First-principles data

r2SCAN ΔSCF run on orthorhombic Hf0.5Zr0.5O2 between TiN(111) electrodes with 5.6 more O per nm², O atom (bonded to 3 Ti at 2.03 to 2.64 Å and 2 Hf at 2.14 to 2.27 Å; 2.3 Å from the defect's centre; 1.5 Å into the orthorhombic Hf0.5Zr0.5O2 from the electrode's outer plane that the polarization points towards) at F on O's site (2.0 Å into the orthorhombic Hf0.5Zr0.5O2 from the electrode's outer plane that the polarization points towards) in a stack (remark: atoms' shifts narrowly missed their lab check; one small model of the interface; the oxide has a head-to-head domain wall) finished: change in the same atom's O 1s binding energy on introducing the defect = -0.32 eV
PBEsol ΔSCF on r2SCAN+rVV10 geometries run on pristine rhodium (111) substrate, O atom (bonded to H and C, and to Rh of the surface) of intact adsorbed iPrOH, coverage 1.01 per nm² (remark: not checked against measurements) finished: core-level O 1s binding-energy shift (relative to O bonded to H and C in gaseous iPrOH, after adding the adsorbate-free surface's work function) = -0.69 eV
LAK ΔSCF on r2SCAN geometries run on amorphous InGaZnO_x (In/Ga/Zn molar ratio 3/1/1), O atom (of a hydroxyl; neighbours In at 2.13 Å (which has 6 O), In at 2.35 Å (6 O), In at 2.63 Å (6 O); H at 0.991 Å; 0.99 Å from the defect) at an O vacancy holding two H (charge +2; as one H on metal and a hydroxyl; the missing O was bonded to 3 In; nearest metals In at 1.8 Å, In at 2.5 Å, In at 2.7 Å, Zn at 3.3 Å and In at 3.5 Å) (remark: a learned potential made the glass; without the cell's charged background, about 0.2 eV higher per unit of positive charge) finished: ΔBE(O 1s) relative to the O mean in the defect-free film = 0.67 eV
r2SCAN ΔSCF run on beta-Ga2O3 (C2/m), N on O's site next to a vacancy of O, charge +1, on the Ga site with 4 O at 1.84 to 1.87 Å, the O site with 4 Ga at 1.87 to 2.08 Å and the O site with 4 Ga at 1.87 to 2.08 Å, atom: O with 4 Ga at 1.89 to 2.06 Å, 2.1 Å from the defect (remark: such values missed their lab check) finished: ΔE_B(O 1s) relative to the same site in the perfect lattice = 0.90 eV, O 1s core-level shift with respect to the site-averaged pristine bulk value = 0.68 eV, initial-state O 1s binding-energy shift with respect to the corresponding site in the pristine crystal = 1.07 eV, final-state contribution to the O 1s core-level shift relative to the same site in the perfect crystal = -0.17 eV